DFT results

formula	symmetry	system	method	average isomer shift relative to NpAl$_2$ [mm/s]
Np6PuO12	P-1	237Np Mössbauer spectrum	DFT-r2SCAN	9